{"formula": "HfZr2PdNi3Sb4", "sg": "Pm, No. 6", "case": "biaxially strained by +0.8% in the (001) plane", "xc": "PET-OMat-S (machine-learned potential)", "atomic volume [A^3/atom]": 19.7}
{"formula": "Hf6NiGa2", "sg": "P-62m", "xc": "r2SCAN", "density of states within about 0.2 eV of the Fermi energy [states/eV per atom]": 0.927}
{"formula": "Cd2Hg2SSe3", "sg": "P3m1, No. 156", "xc": "PET-MAD-S 1.6 (machine-learned potential)", "Hill-averaged shear modulus GH [GPa]": 15.57, "VRH Young's modulus [GPa]": 42.25, "second-order elastic constant C11 [GPa]": 71.31, "second-order elastic constant C12 [GPa]": 40.26, "second-order elastic constant C13 [GPa]": 35.03, "second-order elastic constant C33 [GPa]": 80.00}
{"formula": "Cu4ZrS4", "sg": "I-42m, No. 121", "xc": "r2SCAN", "median energy of optical transitions [eV]": 4.195}
{"formula": "CrMnAl", "sg": "I4mm, No. 107", "xc": "MACE-MPA-0 (machine-learned potential)", "second-order elastic constant C44 [GPa]": 116.1, "Hill-averaged Poisson ratio": 0.230, "longitudinal sound velocity vl (polycrystalline) [km s⁻¹]": 6.811, "transverse acoustic velocity vT in polycrystalline form [km s⁻¹]": 4.032, "Debye temperature (elastic) [K]": 577.9}
{"formula": "IBr3", "sg": "P-1, No. 2", "case": "in the unit cell of ICl3", "xc": "vdW-DF-cx", "computed lowest direct bandgap [eV]": 0.950}
{"formula": "CuZn7", "sg": "Fm-3m, No. 225", "xc": "BEEF-vdW", "density of states within about 0.2 eV of the Fermi energy [states/eV per atom]": 0.330}
{"formula": "TiTa4Hf5", "sg": "P4/mmm", "xc": "PET-OMat-S (machine-learned potential)", "second-order elastic constant C44 [GPa]": 49.00, "Hill-averaged Poisson ratio": 0.370}
{"formula": "C52H46Se4", "sg": "P-1", "xc": "r2SCAN+rVV10", "atomic volume [A^3/atom]": 11.1}
{"formula": "NbAg3", "sg": "P4/nmm", "case": "-1.5% uniaxial strain along [001]", "xc": "vdW-DF-cx", "density of states within about 0.2 eV of the Fermi energy [states/eV per atom]": 0.454}
{"formula": "Cu2SrSnSe4", "sg": "I-42m, No. 121", "xc": "PET-MAD-S 1.6 (machine-learned potential)", "second-order elastic constant C44 [GPa]": 11.42, "Hill-averaged Poisson ratio": 0.419, "longitudinal sound velocity vl (polycrystalline) [km s⁻¹]": 2.789, "transverse acoustic velocity vT in polycrystalline form [km s⁻¹]": 1.040, "Debye temperature (elastic) [K]": 119.6}
{"formula": "MoPd3Ni", "sg": "C2/c, No. 15", "xc": "r2SCAN", "atomic volume [A^3/atom]": 14.1}